DFT results

non-SCC DFTB+LJ (tight binding) gives C20H14N2 in P-1 (at 3 GPa) (remark: doubtful) an effective mass of electrons of 6.30 m_e.

TM gives NiAu2CuSn2 in Immm an atomic volume of 17.2 Å^3/atom.

DFT (PBEsol) gives Al7 Ta6 in R-3m (-1% uniaxial strain along [11-20]) an electronic density of states near the Fermi level (within about 0.4 eV) of 0.583 states/eV per atom, an elastic strain energy of 1.340 meV per atom and a uniaxial stress (+ tensile, − compressive) of -2.712 GPa.

DFT-LDA gives As1 Br2 Cl1 Sr3 in P4/mmm a shear modulus (VRH average) of 22.47 GPa, an E_VRH of 56.51 GPa, an elastic stiffness constant C11 of 98.63 GPa, an elastic stiffness constant C12 of 10.40 GPa and an elastic stiffness constant C13 of 9.19 GPa.